r2SCAN gives Co1 O8 Sr4 Ti1 [Cmmm, #65] (external pressure of 12 GPa) a magnetic moment per atom of 0.07 μ_B/atom.

PBEsol gives Cu1 Ti2 [Fd-3m, #227] a magnetic moment per atom of 0.16 μ_B/atom.

PBEsol predicts that Mg2 Mn1 O6 W1 [P21/c, #14] (ferromagnetic configuration) has a magnetic moment per atom of 0.50 μ_B/atom.

TASK predicts that Rb2FeF5 [P4/mmm] (+3% uniaxial strain along [001]) has a magnetic moment per atom of 0.00 μ_B/atom.

WC predicts that Na3NiO2 [P42/mnm] (spins alternating (001) planes) has a magnetic moment per atom of 0.00 μ_B/atom.

r2SCAN+SOC gives CuNi [Pmma] (on the lattice of CuPt) a magnetic moment per atom of 0.28 μ_B/atom.

PBEsol gives F6 Mg1 V1 [C2/m, #12] ((100) biaxial strain, ε = -1%) a magnetic moment per atom of 0.12 μ_B/atom.

PBEsol predicts that Co4 Pd1 Pt3 [P-6m2, #187] (in the Co4Ni3Pd lattice) has a magnetic moment per atom of 1.03 μ_B/atom.